DFT results

When holes in tetragonal BaHfOS2 [P4/mmm, #123] is calculated with r2SCAN + spin-orbit coupling, the thermoelectric power at 900 K and a carrier density of 1e+18 cm⁻³ is 812 uV/K, the thermoelectric power at 900 K and a carrier density of 1e+19 cm⁻³ is 615 uV/K, the thermoelectric power at 900 K and a carrier density of 1e+20 cm⁻³ is 418 uV/K and the thermoelectric power at 900 K and a carrier density of 1e+21 cm⁻³ is 229 uV/K.

When holes in orthorhombic Ga4BiAs3 (gallium bismuth arsenide) [Amm2, #38] is calculated with r2SCAN + spin-orbit coupling (remark: The undoped crystal's own electrons and holes change the coefficient by 10 μV/K or more up to 10¹⁹ per cm³ at 300 K, up to 10²⁰ at 600 K and up to 10²⁰ at 900 K, and the second set's often at heavier doping and lower temperature too. Those values, of which some even have their sign reversed, hang on the overlap, and on giving electrons and holes the same relaxation time. r2SCAN can close a real gap. HSE06 gives these bands a gap of 0.04 eV), the thermoelectric power at 900 K and a carrier density of 1e+18 cm⁻³ is -44 uV/K, the thermoelectric power at 900 K and a carrier density of 1e+19 cm⁻³ is -28 uV/K, the thermoelectric power at 900 K and a carrier density of 1e+20 cm⁻³ is 81 uV/K and the thermoelectric power at 900 K and a carrier density of 1e+21 cm⁻³ is 50 uV/K.

When holes in Cs3HSe2O8 phase III is calculated with r2SCAN + spin-orbit coupling (remark: The holes are so heavy that they may hop rather than move in bands, which the calculation assumes), the thermoelectric power at 900 K and a carrier density of 1e+18 cm⁻³ is 878 uV/K, the thermoelectric power at 900 K and a carrier density of 1e+19 cm⁻³ is 680 uV/K, the thermoelectric power at 900 K and a carrier density of 1e+20 cm⁻³ is 482 uV/K and the thermoelectric power at 900 K and a carrier density of 1e+21 cm⁻³ is 283 uV/K.

We ran r2SCAN + spin-orbit coupling on CB electrons in tetragonal AgCNH2S2 [I-42d, #122] and found that its thermoelectric power at 900 K and a carrier density of 1e+18 cm⁻³ is -656 uV/K, its thermoelectric power at 900 K and a carrier density of 1e+19 cm⁻³ is -458 uV/K, its thermoelectric power at 900 K and a carrier density of 1e+20 cm⁻³ is -263 uV/K and its thermoelectric power at 900 K and a carrier density of 1e+21 cm⁻³ is -84 uV/K.

We ran HSE06 + spin-orbit coupling on holes in monoclinic Ag2HgSnTe2S2 [C2, #5] and found that its thermoelectric power at 900 K and a carrier density of 1e+18 cm⁻³ is 26 uV/K, its thermoelectric power at 900 K and a carrier density of 1e+19 cm⁻³ is 453 uV/K, its thermoelectric power at 900 K and a carrier density of 1e+20 cm⁻³ is 290 uV/K and its thermoelectric power at 900 K and a carrier density of 1e+21 cm⁻³ is 137 uV/K.

When holes in BaLa2TiN4 [Cmcm] is calculated with r2SCAN + spin-orbit coupling (remark: The undoped crystal's own electrons and holes change the coefficient by 10 μV/K or more up to 10¹⁸ per cm³ at 900 K, and the second set's often at heavier doping and lower temperature too. Those values hang on the gap, and on giving electrons and holes the same relaxation time. r2SCAN usually makes a gap too narrow. HSE06 gives these bands a gap of 1.95 eV), the thermoelectric power at 900 K and a carrier density of 1e+18 cm⁻³ is 694 uV/K, the thermoelectric power at 900 K and a carrier density of 1e+19 cm⁻³ is 605 uV/K, the thermoelectric power at 900 K and a carrier density of 1e+20 cm⁻³ is 408 uV/K and the thermoelectric power at 900 K and a carrier density of 1e+21 cm⁻³ is 211 uV/K.

We ran r2SCAN + spin-orbit coupling on electrons in Bi2(SO4)(TeO3)2 [C2/c] and found that its thermoelectric power at 900 K and a carrier density of 1e+18 cm⁻³ is -772 uV/K, its thermoelectric power at 900 K and a carrier density of 1e+19 cm⁻³ is -574 uV/K, its thermoelectric power at 900 K and a carrier density of 1e+20 cm⁻³ is -375 uV/K and its thermoelectric power at 900 K and a carrier density of 1e+21 cm⁻³ is -176 uV/K.

We ran HSE06 + spin-orbit coupling on holes in Hg(OH)F [P212121] and found that its thermoelectric power at 900 K and a carrier density of 1e+18 cm⁻³ is 792 uV/K, its thermoelectric power at 900 K and a carrier density of 1e+19 cm⁻³ is 593 uV/K, its thermoelectric power at 900 K and a carrier density of 1e+20 cm⁻³ is 396 uV/K and its thermoelectric power at 900 K and a carrier density of 1e+21 cm⁻³ is 202 uV/K.

We ran r2SCAN + spin-orbit coupling on CB electrons in koechlinite (Bi2MoO6) and found that its thermoelectric power at 900 K and a carrier density of 1e+18 cm⁻³ is -733 uV/K, its thermoelectric power at 900 K and a carrier density of 1e+19 cm⁻³ is -535 uV/K, its thermoelectric power at 900 K and a carrier density of 1e+20 cm⁻³ is -337 uV/K and its thermoelectric power at 900 K and a carrier density of 1e+21 cm⁻³ is -145 uV/K.

We ran r2SCAN + spin-orbit coupling on holes in rhombohedral Zn3Al2S6 (zinc aluminum sulfide) [R3, #146] and found that its thermoelectric power at 900 K and a carrier density of 1e+18 cm⁻³ is 738 uV/K, its thermoelectric power at 900 K and a carrier density of 1e+19 cm⁻³ is 539 uV/K, its thermoelectric power at 900 K and a carrier density of 1e+20 cm⁻³ is 342 uV/K and its thermoelectric power at 900 K and a carrier density of 1e+21 cm⁻³ is 152 uV/K.

We ran HSE06 + spin-orbit coupling on electrons in La2Ti2O7 [P21] and found that its thermoelectric power at 900 K and a carrier density of 1e+18 cm⁻³ is -709 uV/K, its thermoelectric power at 900 K and a carrier density of 1e+19 cm⁻³ is -511 uV/K, its thermoelectric power at 900 K and a carrier density of 1e+20 cm⁻³ is -314 uV/K and its thermoelectric power at 900 K and a carrier density of 1e+21 cm⁻³ is -131 uV/K.

When electrons in Ba3Ag2Te4 [C2/m] is calculated with r2SCAN + spin-orbit coupling, the thermoelectric power at 900 K and a carrier density of 1e+18 cm⁻³ is -606 uV/K, the thermoelectric power at 900 K and a carrier density of 1e+19 cm⁻³ is -408 uV/K, the thermoelectric power at 900 K and a carrier density of 1e+20 cm⁻³ is -217 uV/K and the thermoelectric power at 900 K and a carrier density of 1e+21 cm⁻³ is -76 uV/K.

When holes in rhombohedral RbScS2 (rubidium scandium sulfide) [R-3m, #166] is calculated with HSE06 + spin-orbit coupling, the thermoelectric power at 900 K and a carrier density of 1e+18 cm⁻³ is 689 uV/K, the thermoelectric power at 900 K and a carrier density of 1e+19 cm⁻³ is 491 uV/K, the thermoelectric power at 900 K and a carrier density of 1e+20 cm⁻³ is 296 uV/K and the thermoelectric power at 900 K and a carrier density of 1e+21 cm⁻³ is 120 uV/K.

When holes in tetragonal Ag3CuIn4Te8 (silver copper indium telluride) [P-4, #81] is calculated with r2SCAN + spin-orbit coupling (remark: The undoped crystal's own electrons and holes change the coefficient by 10 μV/K or more up to 10¹⁸ per cm³ at 600 K and up to 10¹⁹ at 900 K, and the second set's often at heavier doping and lower temperature too. Those values, of which some even have their sign reversed, hang on the gap, and on giving electrons and holes the same relaxation time. r2SCAN usually makes a gap too narrow. HSE06 gives these bands a gap of 0.77 eV), the thermoelectric power at 900 K and a carrier density of 1e+18 cm⁻³ is -101 uV/K, the thermoelectric power at 900 K and a carrier density of 1e+19 cm⁻³ is 290 uV/K, the thermoelectric power at 900 K and a carrier density of 1e+20 cm⁻³ is 221 uV/K and the thermoelectric power at 900 K and a carrier density of 1e+21 cm⁻³ is 85 uV/K.

We ran HSE06 + spin-orbit coupling on CB electrons in n = 2 Ruddlesden–Popper Sr3Ti2O7 and found that its thermoelectric power at 900 K and a carrier density of 1e+18 cm⁻³ is -643 uV/K, its thermoelectric power at 900 K and a carrier density of 1e+19 cm⁻³ is -445 uV/K, its thermoelectric power at 900 K and a carrier density of 1e+20 cm⁻³ is -249 uV/K and its thermoelectric power at 900 K and a carrier density of 1e+21 cm⁻³ is -76 uV/K.

When holes in monoclinic PbV2O6 (lead vanadium oxide) [C2/m, #12] is calculated with r2SCAN + spin-orbit coupling, the thermoelectric power at 900 K and a carrier density of 1e+18 cm⁻³ is 793 uV/K, the thermoelectric power at 900 K and a carrier density of 1e+19 cm⁻³ is 595 uV/K, the thermoelectric power at 900 K and a carrier density of 1e+20 cm⁻³ is 396 uV/K and the thermoelectric power at 900 K and a carrier density of 1e+21 cm⁻³ is 198 uV/K.